Simulation summary

- cubic K4I3Cl (#221): DFT-PBE average volume per atom 43.4 Å^3/atom
- zinc-blende BeS, -1.5% uniaxial strain along [111]: DFT-PBEsol average volume per atom 14.0 Å^3/atom